Computed values

Si$_3$N$_4$ (space group P31c), α-Si$_3$N$_4$ structure type, shear on the (11-20) plane along [0001], all other stress components relaxed by RPBE (remark: the indices depend on the axes' setting, which may be turned 180° about c from the usual one) -> true shear stress (at 1.4% shear strain) 1.73 GPa, true shear stress (at 3.5% shear strain) 4.33 GPa, true shear stress (at 7% shear strain) 8.64 GPa, true shear stress (at 10.5% shear strain) 12.9 GPa, true shear stress (at 14% shear strain) 16.9 GPa, true shear stress (at 17.5% shear strain) 20.7 GPa
aqueous Si(OH)$_3$-OSi(OH)$_3$ + H$_3$PO$_4$ reaction (Si–O cleavage, SiO$_2$ cluster model), 2 added explicit waters, c(etchant) = 1 mol/L, associative path instead of the lowest path located by ωB97M-V/C-PCM//B3LYP-D4 (remark: this method missed its lab check) -> Gibbs energy barrier at 25 °C (largest rise from the reactants or any minimum reached first) 68.0 kJ/mol